DFT results

HSE06+D3 run on Bi2STeCl2 in #156, +2% axial strain along [0001] at fixed cross-section finished: theoretical min. direct gap = 1.692 eV
vdW-DF-cx run on CuInSiS4 in #82, -1% isotropic strain within the (001) plane finished: theoretical min. direct gap = 1.675 eV
r2SCAN+D3(BJ) run on tetragonal SiS2 in I-42d finished: theoretical min. direct gap = 3.522 eV
DFT-LDA run on RbPCl6 in #12 finished: theoretical min. direct gap = 1.526 eV
DD-PBE0 run on AlSiS in #166, +1.5% equibiaxial strain in (0001), other strain components zero finished: theoretical min. direct gap = 2.202 eV
PBEsol+D3(BJ) run on KInS in #11 (remark: doubtful: it relaxed to a cell whose proportions differ from the given one's by over 8%) finished: theoretical min. direct gap = 0.806 eV
HSE06 hybrid DFT run on Ca4PCl5 in #12, uniaxial [100] strain of +2% finished: theoretical min. direct gap = 2.850 eV
r2SCAN meta-GGA run on PbGeSe2 in #129, lattice fixed to that of PbSnSe2 finished: theoretical min. direct gap = 0.588 eV